Simulation summary

Compound & System & Functional & Remark & Chromium-53 nuclear quadrupole coupling constant (NQCC) [MHz] \\
\hline
aluminum nitride (AlN) & Al-site Cr, charge +2, spin 1/2, about Cs symmetry, nucleus: Cr with 4 N at 1.79 to 1.81 Å, part of the defect and with the most spin & r2SCAN on HSE06 geometries & not checked against measurements & -27.8 \\